First-principles data

Calculations on alpha-quartz SiO2 in P3121 with GGA-PBEsol yield a lattice parameter a of 4.958 angstrom, a lattice parameter c of 5.453 angstrom, a theoretical density of 2.578 g/cc, an average nearest-neighbour interatomic distance of 1.621 angstrom, a minimum distance from Si to its nearest neighbors of 1.621 angstrom and a maximum distance from Si to its first-shell neighbors of 1.625 angstrom. In the lab, it shows a = 4.91, c = 5.371 Å (α-quartz, natural mineral, XRD Rietveld) and a density of 2.65 g/cm³ (β-quartz (low-temperature, trigonal), 298 K).
Calculations on RuCo₆Ni in Pm with MACE-MPA-0 (machine-learned potential) yield a bulk modulus B of 209 GPa.
Calculations on a sheet of GeSb2Se2Te2 (+1% uniaxial strain in its plane, at right angles to a shortest lattice vector) with rVV10 yield a calculated electronic band gap of 0.32 eV.
Calculations on CaZrBi2 in R-3m with GGA-PBE yield a formation energy from the elements of -0.56 eV atom⁻¹.